First-principles data

We ran RPBE on r2SCAN+rVV10 geometries on one Ru atom on unsupported monolayer 1H-MoS2 with a 21.8° tilt boundary of pentagon-heptagon pairs, S-S bonded (remark: not checked against measurements; a trap on the path costs more to leave; assumes that the spin changes freely; leaving the opening costs more) and found that its through-sheet diffusion barrier from where the atom lands is 0.33 eV.
We ran r²SCAN on an O atom (neighbours Ga at 1.87 Å (which has 3 O), Ga at 2.01 Å (5 O), In at 2.02 Å (4 O); 3.29 Å from the defect) at an O vacancy (charge +1; the missing O was bonded to 1 Ga and 3 Zn; nearest metals Ga at 1.8 Å, Zn at 2.5 Å, Zn at 2.5 Å, Zn at 2.7 Å and Zn at 3.7 Å) in low-density amorphous InGaZnO4 (5.24 g/cm³) (remark: a learned potential made the glass; this form is never the stable one in HSE06) and found that its s-orbital spin population in the atom's PAW sphere is 0.006 electrons and its p-orbital spin population in the atom's PAW sphere is 0.044 electrons.
We ran LAK on r2SCAN geometries on an In atom (neighbours O at 2.09, 2.14, 2.20, 2.24, 2.24 and 2.34 Å; nearest metal Ga at 2.95 Å; 4.74 Å from the defect) at an O vacancy (charge +1; the missing O was bonded to 1 In, 1 Ga and 1 Zn; nearest metals Ga at 1.9 Å, Zn at 2.0 Å, In at 2.6 Å, In at 3.1 Å and Ga at 3.4 Å) in amorphous indium gallium zinc oxide with an atomic ratio of In:Ga:Zn = 1:2:1 (remark: a learned potential made the glass; this form is never the stable one in HSE06) and found that its s-orbital spin population in the atom's PAW sphere is 0.005 electrons, its p-orbital spin population in the atom's PAW sphere is 0.002 electrons and its d component of the site-projected spin magnetisation (PAW sphere) is 0.000 electrons.
When dicarbonyl(cyclopentadienyl)(ethyl)ruthenium adsorbed on amorphous SiO2 with 4.1 OH per nm² (1.45 nm² cell) is calculated with transition-state theory on rev-vdW-DF2//r2SCAN+rVV10 (remark: not checked against measurements; one patch of a glass that a learned potential made; the slab has a lower form), the Arrhenius parameter Ea of molecular desorption at 250 °C is 0.85 eV, the log10 k_des (k_des in s⁻¹) for desorption of the intact molecule at 150 °C is 9.1, the log10 k_des (k_des in s⁻¹) for desorption of the intact molecule at 250 °C is 11.1 and the log10 k_des (k_des in s⁻¹) for desorption of the intact molecule at 350 °C is 12.4.
We ran r2SCAN-D4//ωB97X-D3(BJ) on e + RuBr(CO)4 → CO + RuBr(CO)3+ + 2e (dissociative ionization, gas phase) (remark: not checked against measurements) and found that its 0 K thermochemical threshold energy is 9.20 eV.
When the reaction Rh(C2H5)(PF3)2* → Rh(C2H4)(PF3)2* + H* on Rh(111) is calculated with optB88-vdW//rev-vdW-DF2 (remark: this method puts whole depositions too far uphill), the surface reaction energy ΔE, each adsorbate in its own cell is -0.19 eV.
We ran r²SCAN on an O atom (bonded to 3 In and 1 Zn; 2.72 Å from the defect) at an O vacancy holding one H (charge +1; as H on metal; the missing O was bonded to 1 In and 3 Zn; nearest metals Zn at 1.7 Å, In at 2.2 Å, Zn at 2.4 Å, Zn at 2.5 Å and In at 3.3 Å) in indium zinc oxide (amorphous, 1 In per 1 Zn) (remark: such values missed their lab check; a learned potential made the glass) and found that its electric quadrupole coupling constant C_Q of the O-17 nucleus is -2.00 MHz and its electric field gradient asymmetry parameter is 0.35.
We ran r2SCAN+rVV10 on the (21-30)-plane 180° domain wall of wz-BN (an IDB* with a kink every 2½ cells, whose step moves those kinks, at +2% biaxial strain across the polar axis) and found that its d_mean(B) inside a domain is 1.583 angstrom, its average bond length of B at the domain wall is 1.577 angstrom and its mean B bond length at the transition state for domain-wall motion is 1.573 angstrom.
When the reaction MoCl2* → MoCl* + Cl* on Mo(110) precovered with 5.3 C per nm² (1.12 nm² cell) is calculated with rev-vdW-DF2 (remark: this method missed its lab check on clean surfaces' barriers; the surface itself rearranges; the layer rearranges into a higher form than its reference, and a lower one may exist; the layer has a lower arrangement that the search missed), the reverse barrier referenced to the products adsorbed separately is 1.03 eV.
When a C substitutional on N adjacent to an Al monovacancy (C_N–V_Al) in wurtzite aluminum nitride (charge -1, spin 1/2, about Cs symmetry, nucleus: Al with 3 N at 1.87 to 1.92 Å and 1 C at 1.94 Å, 3.12 Å from the atom with the most spin) is calculated with HSE (remark: this charge is never the stable one), the ²⁷Al CQ is 5.55 MHz, the asymmetry parameter η is 0.65, the Voronoi spin population of the atom is 0.000 electrons and the p-orbital spin population in the atom's PAW sphere is 0.001 electrons.
When the reaction HfCpCl3 → Hf(C5H5)Cl2* + Cl* (with one of the surface's OH pulled off it and onto the Hf in the product's settled form; HfCpCl3 = trichloro(cyclopentadienyl)hafnium) on amorphous Al2O3 with 7.2 OH per 100 Å² of surface (1.11 nm² cell) is calculated with rev-vdW-DF2//r2SCAN+rVV10 (remark: not checked against measurements; one patch of a glass that a learned potential made; other bonds change too; the slab has a lower form), the energy of the adsorbed products relative to the separated reactants, with surface annealing is -1.19 eV.
When a vacancy of In in bixbyite In2O3 (Ia-3) (on the In site with 6 O neighbours at a mean 2.19 Å, net spin 1 μB at charge 0 and 0 μB at charge -1) is calculated with HISS (remark: one charge is never the lowest (negative U); the host also self-traps holes; such barriers missed their lab check, and real ones can be far lower), the height of the crossing point above the initial-state minimum in the configuration coordinate diagram, hole capture at q = -1 is 0.21 eV and the activation barrier for capture of a hole at charge -1, Marcus model is 0.16 eV.
We ran rev-vdW-DF2 on one iodine atom incorporated on the rhodium sublattice of RhAl at 0.2 Å below the Al/Rh-terminated (110) face (I relaxes off the site) (remark: this method missed its lab check on pure metals) and found that its substitution energy of I for Rh (I referenced to gas-phase HI minus ½ H2, Rh to solid Rh) is -0.34 eV and its solute segregation energy (zero at the corresponding site 4.3 Å deep, negative where this site is more stable) is -7.11 eV.
We ran ωB97M(2)//PBE0-D3(BJ) on the gas-phase reaction Al(CH2CHCH2)I2 → AlHI2 + CH2CCH2 (remark: the same calculation in ωB97M-V missed its lab check on main-group barriers) and found that its Eyring activation enthalpy at 298 K (single step) is 189.2 kJ mol⁻¹.
When an Al atom (bonded to 3 C, and to N of the surface) of intact adsorbed AlEt3 on bare TiN(100) (coverage 0.86 per nm²) is calculated with r2SCAN on r2SCAN+rVV10 geometries, the atoms-in-molecules (AIM) charge on Al in the ground state is 2.29 e.
We ran rev-vdW-DF2 on SiBr2N(CH3)2 on Si-terminated HfSi(210) (b < c < a setting) (remark: a bond is so stretched that an adsorbate may be little more than its pieces; some starts fell apart, so it may be short-lived) and found that its minimum adsorbate–surface N–Hf distance is 2.47 angstrom, its shortest bond from adsorbate Si to surface Si is 2.39 angstrom, its minimum adsorbate–surface Si–Hf distance is 3.26 angstrom, its minimum adsorbate–surface Br–Hf distance is 2.60 angstrom, its d(C–N) in the adsorbate is 1.49 angstrom and its d(N–Si) in the adsorbate is 1.89 angstrom.